crystal, system, method, remark, Hf 4f7/2 binding energy shift relative to the substrate peak [eV]
hydroxylated monoclinic HfO2 (-111) facet with 2.3 terminal OH and 2.3 μ-OH groups per nm², "surface Hf atom (bonded to 6 O, and to O of the adsorbate; 1.7 Å below the adsorbate-free surface's top heavy atom) beside the adsorbed product of the step O-HfCl3* + H2O → O-HfCl2(OH)* + HCl (earlier: HfCl4 binds at O-H and loses Cl as HCl), surface coverage 0.76 nm⁻²", PBEsol ΔSCF on r2SCAN+rVV10 geometries, "its lab check passed, but had no case like this; the product may have lower forms; less sure for a transition metal in a compound", 0.07